Calculated properties

DFT-r2SCAN gives B2 YIr (Pm-3m) a density ρ of 11.70 g cm⁻³, a formation energy ΔE_cp relative to the most competing phases of 0 meV/atom, a cohesive energy of 6.48 eV atom⁻¹ and a density of states at the Fermi level of 0.25 per eV per atom.

DFT-r2SCAN gives triclinic CuTi5S10 (P-1) a density ρ of 3.51 g cm⁻³, a formation energy ΔE_cp relative to the most competing phases of 18 meV/atom, a cohesive energy of 4.98 eV atom⁻¹ and a density of states at the Fermi level of 0.37 per eV per atom.

DFT-r2SCAN predicts that triclinic InSiS3 (P1) has a density ρ of 3.25 g cm⁻³, a formation energy ΔE_cp relative to the most competing phases of 27 meV/atom and a cohesive energy of 3.90 eV atom⁻¹.

DFT-r2SCAN predicts that tetragonal Fe2Ni3 (I4/mmm) has a density ρ of 8.66 g cm⁻³, a formation energy ΔE_cp relative to the most competing phases of 31 meV/atom, a cohesive energy of 4.74 eV atom⁻¹ and a density of states at the Fermi level of 0.62 per eV per atom.

r2SCAN+U gives rhombohedral LiVF3 (R3c) a density ρ of 3.51 g cm⁻³ and a formation energy ΔE_cp relative to the most competing phases of 23 meV/atom.

DFT-r2SCAN gives SrMgF4 (Cmc21) a density ρ of 3.92 g cm⁻³, a formation energy ΔE_cp relative to the most competing phases of 18 meV/atom and a cohesive energy of 5.19 eV atom⁻¹. As measured, SrMgF4 (Cmcm) has a density of 3.9 g/cm³ (X-ray density, X-ray powder diffraction).

DFT-r2SCAN gives GdScO3 (Pnma) a density ρ of 6.64 g cm⁻³, a formation energy ΔE_cp relative to the most competing phases of -6 meV/atom and a cohesive energy of 7.11 eV atom⁻¹. In experiments on it, the density is 6.638 g/cm³ (perovskite, from unit-cell volume).

r2SCAN+rVV10 predicts that Mg2HgZnSe4 (I-42m) has a density ρ of 5.09 g cm⁻³, a formation energy ΔE_cp relative to the most competing phases of 29 meV/atom and a cohesive energy of 3.09 eV atom⁻¹.